Computed values

DFT-PBEsol gives a single W adatom on Mo(110) with Co in a quarter of its top layer (remark: the added element's arrangement is assumed) a shortest distance to an Mo atom at the transition state of the lowest-barrier hop of 2.30 angstrom, an adatom height at the transition state of the easiest hop, relative to the clean surface's outermost atom of 1.79 angstrom, a QTAIM (Bader) charge at the saddle point of the lowest-barrier hop of -0.11 e and an absolute Hirshfeld spin moment of the adatom at the saddle point of the easiest hop of 0.03 Bohr magnetons.